ωB97X-D3(BJ) run on B(CH3)(NH2)2 + NH3 → B(NH2)3 + CH4 TS (protolysis, gas phase), singlet PES finished: B-C distance (breaking bond) = 2.00 Å, B-C Mayer bond order (breaking bond) = 0.65, H-N distance (breaking bond) = 1.24 Å, H-N Mayer bond order (breaking bond) = 0.46, B-N distance (forming bond) = 1.60 Å, B-N Mayer bond order (forming bond) = 0.77